Formula, Space group, Case, Theory, Result
NaCl-type LuBi, -, -1.5% strain applied along the [001] axis, rev-vdW-DF2, DOS near E_F (about ±0.2 eV) 0.149 states/eV per atom; energy difference ΔE with respect to the unstrained lattice 2.990 meV atom⁻¹; longitudinal stress in uniaxial tension (+) or compression (−) -2.238 GPa
Gd2CN2O2, "P-3m1, #164", -, HSE06, maximum spin magnetic moment on a single atom 6.864 Bohr magnetons
YNaO2, "P63/mmc, #194", -, r2SCAN, enthalpy of formation -2.9 eV atom⁻¹
CrWN2, "Pmm2, #25", (001)-plane biaxial strain: +0.8%, r2SCAN, DOS near E_F (about ±0.2 eV) 0.654 states/eV per atom; average v_F 3.228 10⁵ m/s; energy difference ΔE with respect to the unstrained lattice 3.114 meV atom⁻¹; average in-plane stress (σ_xx + σ_yy)/2 (tensile > 0) 6.742 GPa
KBe2F5, "C2, #5", -, r2SCANh, theoretical smallest direct gap 9.132 eV
Pt3Ag7, Amm2, -, MACE-MPA-0 (machine-learned potential), G_Hill 37.54 GPa; Young's modulus (Voigt–Reuss–Hill average) 101.4 GPa; Poisson's ratio ν_H in the Hill approximation 0.350; v_L (polycrystal) 3.536 km/s; polycrystalline shear wave velocity 1.698 km/s; Debye temperature (elastic) 220.7 K
MoWO6, P4mm, -, HSE06, theoretical smallest direct gap 1.222 eV
AsOFCl2, "P21/c, #14", -, r2SCAN+D3(BJ), lattice parameter along the a axis 9.537 Å; b lattice parameter 5.648 Å; lattice constant c 9.280 Å; density 2.696 g/cm3; average nearest-neighbour interatomic distance 1.831 Å; lattice angle β of the conventional cell 117.0 degrees